Computed values

Hf2ZrTl6Ga3 (Fmmm) was studied in DFT-r2SCAN, where its DOS near E_F (about ±0.4 eV) equals 0.350 states/eV per atom, its maximum zone-centre phonon frequency ω_max of the modelled cell equals 170.2 cm-1 and its energy of mixing ΔE_mix (reference states: ZrTl2Ga and HfTl2Ga, both in space group I4/mmm) equals -0.556 meV atom⁻¹. Within DFT-PBEsol, hexagonal AuN2SiTi4 (No. 187) is found to have a DOS near E_F (about ±0.4 eV) of 0.497 states/eV per atom. Within DFT-r2SCAN, a Pd atom occupying a Co lattice site (site 1 of 3) in trigonal Co4NbW (No. 164) (1 in 24) is found to have a DOS near E_F (about ±0.4 eV) of 1.387 states/eV per atom. Within SCAN, Ge3Se2S (Amm2) is found to have a DOS near E_F (about ±0.4 eV) of 0.089 states/eV per atom.